compound, space group, case, measured, theory, remark, result
carbon (C), "Fd-3m, cubic", "Ir(C) defect, most stable configuration of each charge state", -, r2SCAN, -, transition level above valence band (0/-1) 3.86 eV; pressure coefficient of the transition level's height above the valence band (0/-1) 3 meV/GPa; pressure coefficient of the transition level's depth below the conduction band (0/-1) 2 meV/GPa
In3AlAs4, P-43m, "Cr on Al's site, an ordered alloy", -, HSE06, "spin-orbit coupling matters here, and is left out; less sure for a partly filled d or f shell; this method missed its lab check", transition level above valence band (+1/0) 0.18 eV; transition level below conduction band (+1/0) 0.86 eV; transition level above valence band (0/-1) 0.66 eV; transition level below conduction band (0/-1) 0.38 eV
orthorhombic tantalum(V) nitride, -, C(i) defect, -, r2SCAN with HSE06 band edges, a lower state may be missing, transition level above valence band (+4/+2) 1.74 eV; transition level below conduction band (+4/+2) 0.53 eV; transition level above valence band (+2/-2) 1.80 eV; transition level below conduction band (+2/-2) 0.47 eV
sinoite (disilicon dinitride oxide), -, Co(i) defect, -, DD-RSH-CAM, a lower state may be missing; less sure for a partly filled d or f shell; a charge may not be stable; the host's gap may be too wide; this method missed its lab check, transition level above valence band (-1/-2) 7.54 eV; transition level below conduction band (-1/-2) 0.57 eV
alpha-quartz silica, "P3221, trigonal", "Te(O) defect, overall spin moment 2 μB when the defect charge is +2, 1 μB when it is +1, metastable arrangement when it is +1", -, HSE06, -, transition level above valence band (+2/+1) 2.38 eV; transition level below conduction band (+2/+1) 5.45 eV
Ge_Se in free-standing puckered monolayer GeSe, -, -, -, dielectric-dependent range-separated hybrid r2SCAN, the defect holds the carrier little better than the perfect sheet does; an unsure charge correction; a charge is only barely stable; such values missed their lab check, transition level above valence band (-1/-2) 2.30 eV; transition level below conduction band (-1/-2) 0.35 eV; transition level relative to the vacuum level (-1/-2) -3.21 eV
interstitial O in non-crystalline In-Zn oxide of metal ratio In:Zn = 2:1, -, "at a site where it rests at charge 0 as a peroxide ion, with O bonded to In at 2.18 Å, In at 2.28 Å, In at 2.38 Å, In at 2.59 Å, and O bonded to In at 2.23 Å, In at 2.33 Å, In at 2.49 Å", -, HSE06, "a learned potential made the glass; not checked against measurements, and a related check on crystals missed; one site in one model", transition level above valence band (0/-2) 1.23 eV
Ge-for-S substitution in a freestanding 1T-phase SnS2 monolayer, -, -, -, r2SCAN+rVV10 with spin–orbit coupling, the same atoms are lower as another defect; one charge is never the lowest in HSE06 (negative U); such values missed their lab check, transition level above valence band (+2/+1) 0.72 eV; transition level below conduction band (+2/+1) 1.23 eV; transition level relative to the vacuum level (+2/+1) -6.39 eV
rutile magnesium fluoride, "P42/mnm, tetragonal", C(i) defect, -, DD-RSH-CAM, a lower state may be missing; the guest may have taken a host atom's site; the host's gap may be too wide; this method missed its lab check, transition level above valence band (-1/-3) 12.07 eV; transition level below conduction band (-1/-3) 2.13 eV; transition level above valence band (-3/-4) 13.29 eV; transition level below conduction band (-3/-4) 0.91 eV
W-substitutional Os in freestanding ML 2H-WS2, -, -, -, r2SCAN+rVV10, such values missed their lab check, transition level above valence band (0/-1) 2.09 eV; transition level below conduction band (0/-1) -0.11 eV; transition level relative to the vacuum level (0/-1) -3.86 eV
LiNbO3-type lithium tantalate, -, P(O) defect, -, DD-RSH-CAM, an unsure finite-size correction; this method missed its lab check, transition level above valence band (+7/+3) 3.96 eV; transition level below conduction band (+7/+3) 2.67 eV
wurtzite zinc oxide, -, "Li(Zn) defect, most stable configuration of each charge state", "ZnO (P63mc): defect level above the valence band 300 meV (for Li, acceptor, Zn site)", DD-r2SCAN, not checked against measurements, transition level above valence band (0/-1) 0.47 eV; pressure coefficient of the transition level's height above the valence band (0/-1) 2 meV/GPa; pressure coefficient of the transition level's depth below the conduction band (0/-1) 14 meV/GPa
β-Si3N4, P63/m, "vacancy of N, on the N site with 3 Si neighbours at a mean 1.73 Å, net spin 0 μB at charge +1 and 1 μB at charge 0", -, DD-r2SCAN, -, transition level above valence band (+1/0) 3.37 eV; transition level below conduction band (+1/0) 3.59 eV
OH-for-Se substitution in a free-standing octahedral (1T) HfSe2 monolayer, -, -, -, rev-vdW-DF2, depends on the cell's size; one charge is never the lowest in HSE06 (negative U); such values missed their lab check, transition level above valence band (0/-1) 0.66 eV; transition level below conduction band (0/-1) -0.09 eV; transition level relative to the vacuum level (0/-1) -5.03 eV
rhombohedral yttrium oxyfluoride, "R-3m, rhombohedral", Ta(Y) defect, -, r2SCAN with HSE06 band edges, "spin-orbit coupling matters here, and is left out; less sure for a partly filled d or f shell; the host's gap may be too narrow", transition level above valence band (+2/+1) 4.55 eV; transition level below conduction band (+2/+1) 2.08 eV; transition level above valence band (+1/0) 4.96 eV; transition level below conduction band (+1/0) 1.67 eV
diamond cubic Si, Fd-3m, "Ge on Si's site next to a vacancy of Si, net spin 0 μB at charge +2 and 1 μB at charge +1", -, r2SCAN, one charge would lose its carrier to a band; this method missed its lab check, transition level above valence band (+2/+1) -0.12 eV; transition level below conduction band (+2/+1) 0.89 eV
amorphous indium gallium zinc oxide (In:Ga:Zn = 2:3:1 in atomic ratio) with interstitial oxygen, -, "at a site where it rests at charge 0 as a peroxide ion, with O bonded to Ga at 2.06 Å, Ga at 2.24 Å, In at 2.28 Å, and O bonded to In at 2.19 Å, In at 2.45 Å", -, HSE06, "a learned potential made the glass; not checked against measurements, and a related check on crystals missed; one site in one model", transition level above valence band (0/-2) 2.00 eV
Ge substituting for Sn in free-standing monolayer SnO, -, -, -, HSE06, one charge is never the lowest in HSE06 (negative U); such values missed their lab check, transition level above valence band (+1/0) 0.44 eV; transition level below conduction band (+1/0) 3.55 eV; transition level relative to the vacuum level (+1/0) -5.66 eV
cubic scandium oxide, "Ia-3, cubic", "In(Sc) defect, substitutional site 8a, coordination number 6 with O ligands, mean bond length at the site 2.12 Å", -, DD-RSH-CAM, the host's gap may be too wide, transition level above valence band (0/-2) 6.25 eV; transition level below conduction band (0/-2) 1.02 eV
β-silicon carbide, -, Ar(i) defect, -, G₀W₀@r2SCAN + r2SCAN relaxation energies, the carriers may be the host's own; a lower state may be missing; not converged with the cell's size; not checked against measurements, transition level above valence band (+2/+1) 1.53 eV; transition level above valence band (+1/0) 2.23 eV
IGZO (InGaZnO4), "P2/m, monoclinic", "Va(O)-Ga(Zn) pair, cations ordered, O site, first shell of 3 In + 1 Zn with mean distance 2.12 Å, m_tot = 1 μB at q = +2 and 0 μB at q = +1, metastable (not lowest-energy) state at q = +1", -, r2SCAN, one charge is never the lowest (negative U); the pair isn't bound at some charges; this method missed its lab check, transition level above valence band (+2/+1) 1.12 eV; transition level below conduction band (+2/+1) 0.67 eV
Co_i (intralayer) in free-standing monolayer 2H-MoTe2, -, -, -, dielectric-dependent range-separated hybrid r2SCAN, such values missed their lab check, transition level above valence band (+2/+1) -0.17 eV; transition level below conduction band (+2/+1) 2.07 eV; transition level relative to the vacuum level (+2/+1) -5.57 eV; transition level above valence band (+1/0) 0.49 eV; transition level below conduction band (+1/0) 1.42 eV; transition level relative to the vacuum level (+1/0) -4.91 eV
C-for-S substitution in a freestanding 1T-phase ZrS2 monolayer, -, -, -, dielectric-dependent range-separated hybrid r2SCAN, one charge is never the lowest in HSE06 (negative U); such values missed their lab check, transition level above valence band (-1/-2) 1.47 eV; transition level below conduction band (-1/-2) 1.38 eV; transition level relative to the vacuum level (-1/-2) -6.03 eV
w-indium nitride, -, Fe(i) defect, -, r2SCAN with HSE06 band edges, an unsure finite-size correction; a lower state may be missing; less sure for a partly filled d or f shell; a charge may not be stable; this method missed its lab check, transition level above valence band (+3/+2) 0.11 eV; transition level below conduction band (+3/+2) 0.57 eV